Simulation summary

crystal	symmetry	system	theory	remark	result
glassy InGaZnO4	-	O atom (bonded to 1 In, 1 Ga and 1 Zn; 2.75 Å from the defect) at an O vacancy holding two H (charge 0; as two H on metals; the missing O was bonded to 3 In and 1 Zn; nearest metals Zn at 1.9 Å, In at 2.2 Å, In at 2.2 Å, In at 2.3 Å and Zn at 3.0 Å)	r2SCAN	not checked against measurements; a learned potential made the glass; with the core hole its sign may differ	O 1s XPS binding energy shift (initial-state approximation) referenced to the mean of all O sites in the defect-free film -0.10 eV; initial-state O 1s core-level binding energy shift relative to the same atom in the defect-free structure -0.06 eV
HfZrO4	Pc	copper replacing hafnium, ordered phase of the alloy, minimum-energy defect configuration at each q	r2SCAN	not checked against measurements	relaxation volume at charge -1, Fermi level at the top of the valence band -1.0 Å^3; Ω_rel for q = -1 with EF at the conduction-band minimum -3.1 Å^3
GaAl7N8	Cm	Sb on Ga's site, an ordered alloy	HSE06	a further charge may be stable	maximum stable charge state 2 e; lowest stable defect charge state -2 e
gaseous SbMe2	-	-	PBE0-D3(BJ)	-	molecular dipole moment 0.82 D; HOMO level -5.53 eV; theoretical H-L gap 3.17 eV; zero-point correction 187.7 kJ mol⁻¹; entropy at 298 K and standard pressure 322 J/(mol K); harmonic frequency of the strongest IR band 522 cm-1
ZrO2	P42/nmc	tetragonal structure, in shear on (011) along [100], other stresses relaxed	HSE06 on r2SCAN geometries	the same calculation in r2SCAN missed its lab check	ideal shear strength (estimated at the r2SCAN peak strain) 1.06 GPa
Si at the Σ11 (113)[1-10] symmetric tilt grain boundary in fcc Cu	-	substituting for Cu, 3.14 solute atoms per nm²	LAK + Landauer transport	the same calculation in r2SCAN missed its lab check on pure metals' clean boundaries; may not be converged	change in specific resistance relative to the clean grain boundary 0.148 fΩ m²; areal resistance 0.215 fΩ m²; mean electron reflectivity 19.5 %; Landauer conductance per unit area 0.9108 ×10¹⁵ S/m²
Σ3 (110)/(114)[1-10] asymmetric tilt grain boundary in CsCl-type NiAl	-	-	r2SCAN	not checked against measurements	work of separation 3.52 J m⁻²
amorphous MoO3 with 4.1 OH per nm² (a model of molybdenum's native oxide)	-	reaction [C2H5O]* + Hf(NMe2)4 → NMe2* + [C2H5O]Hf(NMe2)3 (Hf(NMe2)4 = tetrakis(dimethylamido)hafnium) at a full inhibitor layer of ethanol (bound by EtOH + OH* → C2H5O* + H2O; 3.4 per nm²), 1.46 nm² cell, gas at 10 Pa	transition-state theory on optB88-vdW//r2SCAN+rVV10	not checked against measurements; one patch of a glass that a learned potential made; with estimated vibrations	Arrhenius activation energy of the gaseous product's desorption step, 250 °C 1.49 eV; log10 k_des (k_des in s⁻¹) for the gaseous product at 250 °C 5.2